Computed values

At the DFT (r2SCAN) level, CaLa2Pt2 intermetallic in P4/mbm, No. 127 shows a lattice parameter along the a axis of 8.040 Å and a length of lattice vector c of 4.107 Å.
At the DFT (r2SCAN) level, ScHfIrCo intermetallic in F-43m, No. 216 shows a lattice parameter along the a axis of 6.416 Å, a mass per unit volume of 11.93 g/cm^3, an average nearest-neighbor distance of 2.778 Å and a minimum atomic pair distance r_min of 2.778 Å.